DFT results

Q: What does r²SCAN, quasi-harmonic to first order give for NdRhIn₂ (space group Cmcm, #63)?
A: The thermal expansion along c at 300 K by r2SCAN is 16.6 10⁻⁶/K.